| Formula | Space group | Method | Result |
|---|---|---|---|
| hafnium zirconium nickel silicide HfZrNiSi2 | C2/m, no. 12 | r²SCAN | d_NN(Ni–Si) 2.26 Å; d_NN(Hf–Si) 2.69 Å; d_NN(Zr–Si) 2.77 Å |
| Ni-Ir compound NiIr4 | I4/m, no. 87 | r²SCAN | nearest-neighbour Ir–Ir distance 2.66 Å; d_NN(Ni–Ir) 2.67 Å |
| B6 Ba2 Eu1 O12 | R-3, no. 148 | r²SCAN | d_NN(B–O) 1.32 Å; d_NN(Eu–O) 2.50 Å; d_NN(Ba–O) 2.79 Å |
| lanthanum bismuth plutonium oxide LaBiPuO2 | I4mm, no. 107 | r²SCAN | d_NN(Pu–O) 2.32 Å; d_NN(La–O) 2.37 Å; d_NN(Bi–Pu) 3.59 Å |
| SrScPd2 | P4/mmm | r²SCAN | d_NN(Sc–Pd) 2.82 Å; d_NN(Sr–Pd) 3.27 Å |
| Al1 O4 P1 | C2/c, no. 15 | r²SCAN | d_NN(P–O) 1.52 Å; d_NN(Al–O) 1.73 Å |
| Ca-Mg-Au-Al compound CaMg2Au4Al | R-3m, no. 166 | r²SCAN | d_NN(Au–Al) 2.62 Å; d_NN(Mg–Au) 2.72 Å; d_NN(Ca–Au) 3.10 Å |
| titanium germanide TiGe | Cmcm, no. 63 | r²SCAN | d_NN(Ti–Ge) 2.56 Å |
| Ca-Pd-Au compound Ca3Pd2Au | Cmmm, no. 65 | r²SCAN | d_NN(Ca–Pd) 3.02 Å; d_NN(Ca–Au) 3.07 Å |
| C32H20Br4N6NiS4 | P-1, no. 2 | r²SCAN+rVV10 | d_NN(C–H) 1.08 Å; d_NN(C–N) 1.16 Å; nearest-neighbour C–C distance 1.38 Å; d_NN(C–S) 1.73 Å; d_NN(C–Br) 1.90 Å; d_NN(Ni–S) 2.15 Å |
| Cu1 O3 Se1 | Pbca, no. 61 | r²SCAN | d_NN(Se–O) 1.69 Å; d_NN(Cu–O) 1.95 Å |
| palladium silver sulfide Pd3AgS | Pma2, no. 28 | r²SCAN | d_NN(Pd–S) 2.26 Å; d_NN(Pd–Ag) 2.80 Å |
| V2Co21B6 | Fm-3m | r²SCAN | d_NN(Co–B) 2.06 Å; nearest-neighbour Co–Co distance 2.31 Å; d_NN(V–Co) 2.34 Å |
| Ba-Au-Ga-Bi compound Ba2Au3Ga4Bi | P-4m2, no. 115 | r²SCAN | d_NN(Au–Ga) 2.59 Å; d_NN(Ga–Bi) 2.86 Å; d_NN(Ba–Ga) 3.53 Å |
| F8 H2 Pb1 Si1 | C2/m, no. 12 | r²SCAN+rVV10 | d_NN(H–F) 1.01 Å; d_NN(Si–F) 1.69 Å; d_NN(Pb–F) 2.48 Å |
| Sc-Ni-Pt compound Sc4NiPt5 | C2/m, no. 12 | r²SCAN | d_NN(Ni–Pt) 2.59 Å; d_NN(Sc–Pt) 2.69 Å |
| potassium copper scandium sulfide K2Cu4Sc4S9 | C2/m, no. 12 | r²SCAN | d_NN(Cu–S) 2.28 Å; d_NN(Sc–S) 2.55 Å; d_NN(K–S) 3.10 Å |
| Y-Zn-Sn compound Y6Zn5Sn | Immm, no. 71 | r²SCAN | d_NN(Y–Zn) 3.00 Å; d_NN(Y–Sn) 3.16 Å |
| C24H32FeN2O10 | P-1 | r²SCAN+rVV10 | d_NN(H–O) 0.98 Å; d_NN(H–C) 1.08 Å; d_NN(C–O) 1.25 Å; d_NN(N–C) 1.33 Å; nearest-neighbour C–C distance 1.37 Å; d_NN(Fe–O) 2.01 Å |
| Pd-Cu-Zn compound Pd4Cu4Zn | I4/mmm, no. 139 | r²SCAN | d_NN(Pd–Zn) 2.51 Å; nearest-neighbour Cu–Cu distance 2.58 Å |
| lanthanum palladium copper arsenide LaPdCuAs2 | I-4m2, no. 119 | r²SCAN | d_NN(Cu–As) 2.51 Å; d_NN(Pd–As) 2.51 Å; d_NN(La–As) 3.25 Å |
| PdIrTe6 | R-3 | r²SCAN+rVV10 | d_NN(Ir–Te) 2.65 Å; d_NN(Pd–Te) 2.70 Å |
| Pd4PtAg | Fddd | r²SCAN | d_NN(Pd–Pt) 2.74 Å; d_NN(Pd–Ag) 2.77 Å |
| C17H17BrClNO3 | P-1 | r²SCAN+rVV10 | d_NN(C–Cl) 1.75 Å; d_NN(C–Br) 1.90 Å |